Crystal; Symmetry; System; Theory; Remark; O 1s binding energy shift with respect to the corresponding site in the pristine bulk [eV]; O 1s core-level binding energy shift relative to the average over O sites in the perfect crystal [eV]; Initial-state contribution to the O 1s core-level shift relative to the same site in the perfect crystal [eV]; Final-state contribution to the O 1s core-level shift relative to the same site in the perfect crystal [eV]
HfZrO₄ (HZO); Pc; Al-Y pair (Al_Hf–Y_Zr), polar orthorhombic phase, Hf and Zr in alternate (001) planes, charge -2, atom: O with 1 Al at 1.86 Å, 1 Hf at 2.07 Å and 1 Y at 2.32 Å, 1.9 Å from the defect; r2SCAN ΔSCF; such values missed their lab check; -0.69; -0.91; -0.83; 0.14